Crystal & Space group & Case & Functional & Result \\
\hline
orthorhombic intermetallic Zr$_6$ZnIn$_5$ & Cmmm, #65 & - & r²SCAN & bulk modulus 101 GPa \\
tetragonal magnesium cadmium selenide MgCd$_4$Se$_5$ & I$\bar{4}$, #82 & gap: HSE06, wavelength: 589, thickness: 500 & r²SCAN with independent particles and HSE06's gap, where absorption reaches 1 per μm & photon energy at which absorption reaches 1 per μm 1.91 eV \\